crystal	space group	system	theory	remark	work function [eV]	experiment
BaPtPdIn2	P4/nmm	(100) surface, 9.5 Å film	r2SCAN+SOC	doubtful: the cells may differ in a second way, such as a distortion that only some of them made, so their differences needn't come from the stated change	3.44	-
YMnPdSi$_2$	-	(100)-oriented slab, about 8 Å thick, with Re for the outermost Mn	DFT (LDA)	doubtful	4.39	-
orthorhombic LaYIrGa	Amm2	(0 1 0)-oriented surface, 10.4 Å film	optB86b-vdW	-	3.16	-
orthorhombic MnFe$_7$	Cmmm	(0 1 0)-oriented surface, 7.9 Å film	DFT-PBEsol	-	4.99	-
tetragonal Co$_5$BSi$_2$	I4/mcm	(1 0 1)-oriented surface, 3.8 Å film	DFT-PBEsol	-	4.91	-
trigonal HgBi$_2$	P$\bar{3}$m1	(0001)-oriented surface, 10.7 Å film	DFT-PBEsol	-	4.12	-
Pt$_4$Ni$_5$	-	(100)-oriented slab, about 8 Å thick ({110} on the underlying cubic axes), with Cu for the outermost Ni	optPBE-vdW	-	5.13	-
Sc2Ni3Si	P63/mmc	(10-10) surface, 4.3 Å film	hybrid DFT (HSE06)	-	3.48	-
orthorhombic ScZr$_4$In	Cmmm	(0 1 0)-oriented surface, 21.2 Å film	r2SCAN+SOC	-	3.91	-
monoclinic Bi$_3$SeS$_3$	P2$_1$/m	(0 1 0)-oriented surface, 5.7 Å film	DFT-PBEsol	-	4.50	-
monoclinic Pd$_6$Cu$_2$Ge	C2/m	(0 0 1)-oriented surface, 15.4 Å film	hybrid DFT (HSE06)	-	4.45	-
monoclinic NbW$_2$S$_3$Te$_3$	Cm	2D sheet, 1 layer	rVV10	doubtful	5.00	-
hexagonal Sr$_2$RuGa$_3$	P6$_3$/mmc	(10$\bar{1}$0)-oriented surface, 5.0 Å film	DFT (r2SCAN)	-	2.29	-
rhombohedral Y$_4$Zn$_3$Sn	R$\bar{3}$m	(10$\bar{1}$0)-oriented surface, 7.3 Å film	DFT-PBEsol	-	3.37	-
Hf$_2$Si	-	(100)-oriented slab, about 10 Å thick	vdW-DF-cx	-	2.65	-
tetragonal SrLaNiO$_4$	I4mm	(1 0 0)-oriented surface, 5.7 Å film	hybrid DFT (HSE06)	-	4.45	-
monoclinic CaMgAuAl	C2/m	(0 0 1)-oriented surface, 22.7 Å film	optPBE-vdW	-	3.46	-
Au2Ga5	-	(001) film, about 10 Å thick (on the ordered crystal's own axes), with Cu for the outermost Au	DFT-PBEsol	-	4.25	-
rhombohedral In$_3$GaTe$_4$	R$\bar{3}$m	(11$\bar{2}$0)-oriented surface, 6.4 Å film	HISS	-	4.37	-
hexagonal LaNi$_2$Ga	P6$_3$/mmc	(10$\bar{1}$0)-oriented surface, 7.2 Å film	r2SCAN+rVV10	-	3.39	-
PtCu8	I4/mmm	(001) surface, 5.4 Å film	DFT (r2SCAN)	doubtful	4.70	-
trigonal Ti$_2$NbRu$_6$Al$_3$	P$\bar{3}$m1	(10$\bar{1}$0)-oriented surface, 3.7 Å film	DFT-PBEsol	-	4.33	-
tetragonal MnAu$_4$Ag	P4/mmm	(1 0 1)-oriented surface, 12.5 Å film	hybrid DFT (HSE06)	not the ground state	4.59	-
cubic Se	Pm$\bar{3}$m	(1 1 1)-oriented surface, 12.9 Å film	hybrid DFT (HSE06)	-	5.19	Se (gray, P3121): work function 5.9 eV (listed as electronic, not thermal, work function)